Crystal & Space group & System & Method & Remark & Surface energy [J/m²] \\
\hline
RhSi (rhodium monosilicide) & P2_1/c & (100)-oriented surface & r²SCAN & - & 1.66 \\
alpha-VIr & Cmmm & (110)-oriented surface & r²SCAN & - & 2.57 \\
VFe4 & Fmmm & (101)-oriented surface & r²SCAN & - & 2.55 \\
BaFeF4 & Cmc2_1 & (041)-oriented surface & r²SCAN & may be polar & 0.50 \\
MgHgCd2Te4 & I-42m & (110)-oriented surface & r²SCAN+rVV10 & - & 0.36 \\
AuAlO2 & R-3m & (01-12)-oriented surface & r²SCAN & - & 1.01 \\
Er2Os & Pnma & (011)-oriented surface & r²SCAN & - & 1.25 \\
Ba3La4O9 & Cc & (11-1)-oriented surface & r²SCAN & - & 0.79 \\
Ba3La2O6 & P-3m1 & (01-12)-oriented surface & r²SCAN & - & 0.63 \\
TiGeO4 & P-42_1m & (110)-oriented surface & r²SCAN & - & 0.75 \\
Ta3Te4S2 & C2/m & (20-1) surface & r²SCAN+D4 & - & 0.14 \\
Be2Sn2As3P & C2 & (31-1)-oriented surface & r²SCAN & - & 0.91 \\
WMo8 & I4/mmm & (211)-oriented surface & r²SCAN & - & 3.32 \\
InGaN2 & Pmc2_1 & (130)-oriented surface & r²SCAN & - & 1.65 \\
Hf6CN2 & P-31m & (311)-oriented surface & r²SCAN & - & 2.10 \\
InZr3N2 & P63/mmc & (20-21) surface & GGA-PBEsol & - & 1.72 \\